Computed values

gamma-SeO₂ | r²SCAN+rVV10 | calculated direct band gap 4.24 eV
YAgSnTe3 (Imm2) | HSEsol | calculated direct band gap 1.34 eV | calculated band gap in the presence of spin-orbit coupling 0.82 eV | density 6.60 g/cm^3 | formation energy with respect to competing phases 65 meV per atom
Ti₂O₃F₂ (C2/c, no. 15) | PBE0 | calculated direct band gap 5.24 eV | density 3.90 g/cm^3 | formation energy with respect to competing phases 32 meV per atom
LaP (P6₃/mmc, no. 194) | HSE | calculated direct band gap 0.57 eV
TaAlMg₂N₄ (Pmn2₁, no. 31) | HSE | calculated direct band gap 4.85 eV | calculated band gap in the presence of spin-orbit coupling 4.59 eV
ScBiS₃ (R3m, no. 160) | HSE | calculated direct band gap 2.25 eV
Mg₄K₂SiAs₂ (I4/mmm, no. 139) | HSE | calculated direct band gap 1.50 eV
chalcopyrite BeCN₂ (I-42d, no. 122) | HSE | calculated direct band gap 5.18 eV | density 3.38 g/cm^3 | formation energy with respect to competing phases 98 meV per atom
AlCdMgBiTe₂ (P6₃mc, no. 186) | HSE | calculated direct band gap 1.02 eV
CsHf6O2(CN2)3F15 (Cm) | r²SCANh | calculated direct band gap 4.69 eV | calculated band gap in the presence of spin-orbit coupling 4.68 eV | density 5.25 g/cm^3 | formation energy with respect to competing phases 34 meV per atom
GePS (Pnma, no. 62) | HSE | calculated direct band gap 1.52 eV
Ga3Mo4Se11 (P321) | HSE | calculated direct band gap 1.98 eV | calculated band gap in the presence of spin-orbit coupling 1.84 eV | density 5.36 g/cm^3 | formation energy with respect to competing phases 0 meV per atom
Sn₂Zn₂SbAs₃ (C2, no. 5) | HSE | calculated direct band gap 0.53 eV
Hg2Se (Cmcm) | r²SCAN+D4 | calculated direct band gap 1.14 eV
Nd₄Na₅Ge₄O₁₆F (I-4, no. 82) | HSE (remark: 4f levels left out) | calculated direct band gap 5.62 eV
V₂PdCa₂O₈ (C2/m, no. 12) | HSE | calculated direct band gap 3.67 eV | calculated band gap in the presence of spin-orbit coupling 3.48 eV
SnAs (R-3m, no. 166) | HSE | calculated direct band gap 0.36 eV | density 5.28 g/cm^3 | formation energy with respect to competing phases 27 meV per atom
Be₅Ag₂S₆ (P-4m2, no. 115) | HSE | calculated direct band gap 2.50 eV | density 3.85 g/cm^3
Au₅Na₃S₄ (Ccc2, no. 37) | HSE | calculated direct band gap 3.07 eV
baddeleyite-type TiO₂ (P2₁/c, no. 14) | HSE | calculated direct band gap 4.02 eV | density 4.61 g/cm^3 | formation energy with respect to competing phases 72 meV per atom; vs lab value: density 4.72 g/cm³ (akaogiite); TiO2 (anatase, I41/amd): smallest direct gap 3.5 eV
CuGe₂O₅ (Pmma, no. 51) | HSE | calculated direct band gap 4.17 eV
MgSi₁₀C₁₀ (R3m, no. 160) | HSE | calculated direct band gap 4.05 eV | formation energy with respect to competing phases 24 meV per atom
NbRuO₅ (P-1, no. 2) | HSE | calculated direct band gap 1.99 eV
Al₂InSb₃ (Amm2, no. 38) | HSE | calculated direct band gap 1.41 eV
Zn₂O₄Te (P2₁3, no. 198) | HSE | calculated direct band gap 4.54 eV | density 5.55 g/cm^3 | formation energy with respect to competing phases 59 meV per atom
P2O5 (Fdd2) | HSE | calculated direct band gap 7.67 eV | density 2.56 g/cm^3 | formation energy with respect to competing phases -224 meV per atom; vs lab value: density 2.7 g/cm³ (orthorhombic)
Hf₃O₃N₂ (Cmcm, no. 63) | r²SCANh | calculated direct band gap 4.64 eV | calculated band gap in the presence of spin-orbit coupling 4.49 eV | density 9.13 g/cm^3 | formation energy with respect to competing phases 26 meV per atom
AlCuGe₂N₄ (Pc, no. 7) | HSE | calculated direct band gap 2.50 eV
calcite-type AlBO₃ (R-3c, no. 167) | HSE06+D3 | calculated direct band gap 8.12 eV | density 3.67 g/cm^3 | formation energy with respect to competing phases -11 meV per atom
TaHfSrTlO₆ (P4/nmm, no. 129) | r²SCAN | calculated direct band gap 3.17 eV
ScAl₂V₈B₁₁O₃₃ (R32, no. 155) | HSE | calculated direct band gap 3.04 eV
K2BiNi3O8 (P21/c) | r²SCAN+U | calculated direct band gap 0.79 eV